Simulation summary

compound	case	functional	remark	Bi effective coordination number	maximum displacement of bismuth atoms from their ideal sites [Å]	maximum displacement of oxygen atoms from their ideal sites [Å]	⟨H–X⟩ bond length [Å]	shortest H–ligand distance [Å]	H effective coordination number
rutile TiO2 with 1 Bi for Ti and 1 interstitial H in 16 formula units	lowest arrangement found, stress-free, space group P1	r2SCAN+rVV10	not checked against measurements; the rutile cell can't hold a distortion that may lower it	6	0.09	0.39	0.979	0.979	1